Simulation summary

rev-vdW-DF2 predicts that Fe_2 cluster on low-cristobalite SiO2(101) with 4.9 single silanol groups per square nanometre (unreacted with the surface) (remark: the same calculation in r2SCAN+rVV10 missed its lab check; may include a change of the surface itself; rests on an intact structure that is metastable against reacting with the surface) has a heaped or upright form energy, taken relative to the flat-lying form of -0.20 eV.

r2SCAN+rVV10 gives supported Re_5 cluster on bare β-phase Si3N4(0001) (unreacted with the surface) (remark: this method missed its lab check; the surface is metastable, as it has a lower form; the flat form isn't level) a heaped or upright form energy, taken relative to the flat-lying form of 0.13 eV.